tetragonal Ac1 Ge2 Ru2 (space group I4/mmm, #139)
functional: GGA-PBEsol
average volume per atom: 19 A^3/atom